formula & symmetry & theory & remark & excess enthalpy over a mechanical mixture of P63/mmc Cs$_{3}$CuO and P63/mmc Cs$_{3}$CuS [meV/atom] \\
\hline
Cs$_{6}$Cu$_{2}$SO & P$\bar{3}$m1 & SevenNet-l3i5 (machine-learned potential) & doubtful: the cell and its end members may not have kept one structure & -10.41 \\